| Crystal | Symmetry | Theory | Modulus of rigidity (G) [GPa] | Modulus of elasticity in tension [GPa] |
|---|---|---|---|---|
| PdP4F12 | I-43m | r2SCAN+rVV10 | 7 | 18 |
| GeSe | P213 | r2SCAN+rVV10 | 21 | 45 |
| Ba3ZnO4 | P4/mmm | DFT (r2SCAN) | 32 | 84 |
| LiSc4Zn3 | I4/mmm | DFT (r2SCAN) | 43 | 106 |
| beta-vanadium pentoxide | - | r2SCAN+U+rVV10 | 57 | 141 |
| MnPd3Cd2 | P2/m | DFT (r2SCAN) | 44 | 120 |
| Ti5TaBi2 | P4/mmm | DFT (r2SCAN) | 61 | 155 |
| Zr19Te20 | Pm | DFT (r2SCAN) | 54 | 135 |
| BaNiC2 | P4/mmm | r2SCAN+rVV10 | 24 | 65 |
| RaCu2GeSe2S2 | P3121 | DFT (r2SCAN) | 29 | 74 |
| MnNi2CdSb2 | I-42d | DFT (r2SCAN) | 43 | 112 |
| Hf3NiSb7 | Pnma | DFT (r2SCAN) | 55 | 138 |
| Li2PrAlO4 | I-42m | DFT (r2SCAN) | 63 | 164 |
| ZrNbNi6 | Pmm2 | DFT (r2SCAN) | 77.3 | 206 |
| CsNb3SnSb4 | P6/mmm | r2SCAN+rVV10 | 19 | 48 |
| TiNiCuSn | F-43m | DFT (r2SCAN) | 48 | 130 |
| Ta3Ni5Sb5 | C2 | DFT (r2SCAN) | 68 | 172 |
| CoPt2Zn | P4/mmm | DFT (r2SCAN) | 73 | 195 |
| Sc2Sn3Bi | I41/amd | DFT (r2SCAN) | 33 | 84 |
| ordered Co3Ge0.4Si0.6 | P4/mmm | DFT (r2SCAN) | 96 | 248 |
| TaWCN | Pmm2 | DFT (PBEsol) | 272 | 660 |
| B18C5N17 | I-4 | DFT (r2SCAN) | 363 | 830 |
| SrPtC4 | P6/mmm | DFT (r2SCAN) | 57 | 144 |
| Ti2FeCo3Ga2 | Pn-3m | DFT (r2SCAN) | 109 | 267 |
| TaMo2C3 | P63/mmc | DFT (PBEsol) | 212 | 532 |
| CsYO2 | R-3m | r2SCAN+rVV10 | 49 | 125 |
| BaNb2O3 | I4/mmm | DFT (r2SCAN) | 70 | 184 |
| LiMn2Pt5 | Cmmm | DFT (r2SCAN) | 79 | 208 |
| Mn3FeCo4Sb2 | I4/mmm | DFT (r2SCAN) | 57 | 146 |
| LiInO2 | R-3m | r2SCAN+rVV10 | 54 | 140 |
| C14 ScFe2 | P63/mmc | DFT (r2SCAN) | 55 | 142 |
| IrOsSbTeSeS | P21 | r2SCAN+rVV10 | 101 | 250 |